β-Si3N4(0001) with 6.0 NH2 and 6.0 NH per nm², reaction N-Zr(NEtMe)3* + NH3 + NH3 → N-Zr(NH2)(NEtMe)2* + HNEtMe + NH3 (co-reactant's ligand exchange; following N-H* + Zr(NEtMe)4 → N-Zr(NEtMe)3* + HNEtMe; the grafted Zr is bonded to one NH and one NH2 of the surface), 1.50 nm² cell; rev-vdW-DF2//r2SCAN+rVV10 (remark: not checked against measurements; includes a rearrangement of the surface); binding energy of both co-adsorbed molecules before reaction, negative if bound -0.93 eV
α-cristobalite SiO2(101) with 4.9 single silanols per nm², reaction O-H* + GeCl4 + NMe3 → O-GeCl3* + NMe3·HCl (first ligand exchange), 1.63 nm² cell; r2SCAN+rVV10 (remark: not checked against measurements); binding energy of both co-adsorbed molecules before reaction, negative if bound -1.42 eV; ΔE_rxn (separated reactants → separated products) -0.57 eV; reaction energy at the best site found, after byproduct desorption and relative to the separated reactants -0.78 eV; pre-desorption reaction energy E_rxn (vs. separated reactants) -1.84 eV; energy cost of releasing the product molecule from the surface into the gas phase 1.27 eV